Simulation summary

Compound	Symmetry	Method	Result
orthorhombic EuRb₂Cl₅	Pnma	r2SCAN+rVV10	electrons per atom (filled shells, Rb 4p) 6.0; band centre from the valence band top (filled shells, Rb 4p) -8.24 eV; electrons per atom (filled shells, Eu 5d) 1.7; electrons per atom (filled shells, Eu 4f) 6.3; band centre from the valence band top (filled shells, Eu 4f) -0.98 eV; electrons per atom (filled shells, Cl 3p) 5.5
Ca2Ni4PtGe3	P-4m2	DFT-r2SCAN	theoretical band gap with spin-orbit coupling 0.00 eV